First-principles data

SevenNet-l3i5 (machine-learned potential) predicts that Zn substituting for Mg (Zn_Mg) in rhombohedral MgSiN₂ (space group R-3m, rhombohedral) (substitution level 1/7) has a substitution energy of 2.15 eV.
r²SCAN+rVV10 gives Pb substituting for Al (Pb_Al) in monoclinic ordered Ga₀.₅Al₀.₅B₂N₃ (space group Cm, monoclinic) (substitution level 1/6) (remark: doubtful: it includes the strain energy of another functional's geometry) a substitution energy of 10.43 eV.
SevenNet-l3i5 (machine-learned potential) gives Br substituting for O (Br_O) in monoclinic GeSiN₂O (space group Cc, monoclinic) (substitution level 1/6) a substitution energy of 3.95 eV.
SevenNet-0 (machine-learned potential) gives Ge substituting for Si (Ge_Si) in tetragonal MnCaSi (space group P4/nmm, tetragonal) (substitution level 1/8) a substitution energy of -0.01 eV.
r²SCAN gives Ta substituting for Nb (Ta_Nb) in monoclinic NbVAs₂Cl₂ (space group P2/m, monoclinic) (substitution level 1/4) (remark: doubtful: it includes the strain energy of another functional's geometry) a substitution energy of 0.29 eV.
RPBE predicts that Se substituting for N in AlIn3NSb3 (space group R3m) (under +1.2% of biaxial strain in the (0001) plane (on the ordered crystal's own axes), 1 in 4) (remark: doubtful: it includes the strain energy of another functional's geometry) has a substitution energy of -1.88 eV.
PBE predicts that P substituting for Se (P_Se) in rhombohedral CdPbSeTe (space group R3m, rhombohedral) (substitution level 1/7) (remark: doubtful: it includes the strain energy of another functional's geometry) has a substitution energy of 1.66 eV.
PBE+D3(BJ) gives Au substituting for Zn (Au_Zn) in monoclinic ZnMg₂O₃ (space group P2/m, monoclinic) (substitution level 1/8) (remark: doubtful: it includes the strain energy of another functional's geometry) a substitution energy of 4.95 eV.
rev-vdW-DF2 gives Sc substituting for Mo (Sc_Mo) in hexagonal MoTiTe₄ (space group P-6m2, hexagonal) (substitution level 1/4) (remark: doubtful) a substitution energy of -0.69 eV.
optB88-vdW gives Pb substituting for Al (Pb_Al) (next to 1 Co) in trigonal Al₆Ag₃Co (space group P3m1, trigonal) (substitution level 1/18) (remark: doubtful: it includes the strain energy of another functional's geometry) a substitution energy of 1.53 eV.
PBE+D3 predicts that Sn substituting for In (Sn_In) in tetragonal ordered In₀.₂₅Ga₀.₂₅Al₀.₅P (space group P-42m, tetragonal) (substitution level 1/4) (remark: doubtful: it includes the strain energy of another functional's geometry) has a substitution energy of 1.25 eV.
r²SCAN+SOC gives Sb substituting for Si (site 3 of 3) in MoSi3C4 (space group P3m1) (1 in 12) (remark: doubtful: it includes the strain energy of another functional's geometry) a substitution energy of 3.43 eV.
rev-vdW-DF2 gives Se substituting for Te (Se_Te) in cubic HgTe (space group F-43m, cubic) (substitution level 1/16) a substitution energy of 0.13 eV.
PBE gives Ga substituting for Al (Ga_Al) in full-Heusler AlMn₂V (substitution level 1/8) (remark: doubtful) a substitution energy of 0.34 eV.
SevenNet-l3i5 (machine-learned potential) predicts that Cl substituting for C (Cl_C) (next to 6 Hf) in rhombohedral TaHf₃C₄ (space group R-3m, rhombohedral) (substitution level 1/16) has a substitution energy of 0.71 eV.
PBE gives N substituting for O (N_O) in cubic Pd₃CaO₄ (space group Pm-3n, cubic) (substitution level 1/16) (remark: doubtful: it includes the strain energy of another functional's geometry) a substitution energy of 2.62 eV.